{"formula": "HBr-covered Si(111)-(2×2) adatom–rest-atom reconstruction (2.0 HBr per nm², starting from the bare surface)", "case": "in-plane supercell area: 1.53 nm2", "xc": "HSE06//r2SCAN+rVV10", "remark": "a rebuilt layer, which a real surface needn't reach; r2SCAN+rVV10 missed its lab check on level shifts", "shift of the vacuum level from the unmodified surface (against the potential deep in the slab) [eV]": 0.31}
{"formula": "NH2-functionalized reconstructed α-cristobalite SiO2(101) after adsorbing 4.9 HCl per square nanometre", "case": "in-plane supercell area: 1.63 nm2", "xc": "HSE06//r2SCAN+rVV10", "remark": "the surface is metastable, as it has a lower form", "shift of the vacuum level from the unmodified surface (against the potential deep in the slab) [eV]": 2.32}
{"formula": "initially bare hexagonal La2O3(0001), after replacing 3.3 O per nm² by 2 Br each", "case": "1.20 nm² cell", "xc": "RPBE//r2SCAN+rVV10", "remark": "a rebuilt layer, which a real surface needn't reach", "shift of the vacuum level from the unmodified surface (against the potential deep in the slab) [eV]": 1.77}
{"formula": "H-passivated 4H-SiC(000-1), one H per surface C, after H→F exchange of 6.1 atoms per nm²", "case": "in-plane supercell area: 0.98 nm2", "xc": "rev-vdW-DF2//r2SCAN+rVV10", "remark": "a rebuilt layer, which a real surface needn't reach; on the hexagonally stacked one of this polytype's two terraces; r2SCAN+rVV10 missed its lab check on level shifts", "shift of the vacuum level from the unmodified surface (against the potential deep in the slab) [eV]": 2.20}
{"formula": "initially clean monoclinic WO3(001) with 5.5 O per nm² each replaced by 2 Br", "case": "in-plane supercell area: 1.08 nm2", "xc": "HSE06//r2SCAN+rVV10", "remark": "a rebuilt layer, which a real surface needn't reach", "shift of the vacuum level from the unmodified surface (against the potential deep in the slab) [eV]": 0.12}
{"formula": "rutile-type GeO2(110) slab with 3.7 HBr per nm² adsorbed on its originally bare surface", "case": "in-plane supercell area: 1.07 nm2", "xc": "r2SCAN+rVV10", "remark": "sensitive to the slab's thickness", "shift of the vacuum level from the unmodified surface (against the potential deep in the slab) [eV]": -0.27}
{"formula": "GaN(0001), with NH2 on three in four of the top Ga atoms and NH3 on the rest, after replacing 2.9 NH2 per nm² by Br", "case": "1.05 nm² cell", "xc": "rev-vdW-DF2//r2SCAN+rVV10", "remark": "a rebuilt layer, which a real surface needn't reach; the polar slab has an unscreened field", "shift of the vacuum level from the unmodified surface (against the potential deep in the slab) [eV]": 1.16}
{"formula": "initially bare InP(110) surface at HCl coverage of 6.1 nm⁻²", "case": "in-plane supercell area: 1.47 nm2", "xc": "rev-vdW-DF2//r2SCAN+rVV10", "remark": "a rebuilt layer, which a real surface needn't reach; r2SCAN+rVV10 missed its lab check on level shifts", "shift of the vacuum level from the unmodified surface (against the potential deep in the slab) [eV]": 1.58}
{"formula": "hydroxylated α-Al2O3(1-102), with 4.1 terminal OH and 4.1 bridging OH per nm², after replacing 8.2 OH per nm² by F", "case": "in-plane supercell area: 1.22 nm2", "xc": "rev-vdW-DF2//r2SCAN+rVV10", "remark": "a rebuilt layer, which a real surface needn't reach; the starting surface has a lower form", "shift of the vacuum level from the unmodified surface (against the potential deep in the slab) [eV]": 1.32}
{"formula": "MgO(111) pre-hydroxylated to 13.1 bridging OH/nm², with 13.1 OH/nm² subsequently displaced by Br", "case": "in-plane supercell area: 0.92 nm2", "xc": "RPBE//r2SCAN+rVV10", "remark": "a rebuilt layer, which a real surface needn't reach", "shift of the vacuum level from the unmodified surface (against the potential deep in the slab) [eV]": 3.70}
{"formula": "Cl-terminated Ge(111) (one Cl per top Ge) with 0.8 O per nm² adsorbed", "case": "in-plane supercell area: 1.25 nm2", "xc": "RPBE//r2SCAN+rVV10", "remark": "a rebuilt layer, which a real surface needn't reach; r2SCAN+rVV10 missed its lab check on level shifts", "shift of the vacuum level from the unmodified surface (against the potential deep in the slab) [eV]": 0.06}
{"formula": "(110) surface of rutile SnO2, bare before adsorption, with 4.7 H per square nanometre", "case": "in-plane supercell area: 1.29 nm2", "xc": "rev-vdW-DF2//r2SCAN+rVV10", "remark": "a rebuilt layer, which a real surface needn't reach; electrons probably enter the slab's conduction band, so it's sensitive to the cell and method; sensitive to the slab's thickness", "shift of the vacuum level from the unmodified surface (against the potential deep in the slab) [eV]": -2.11}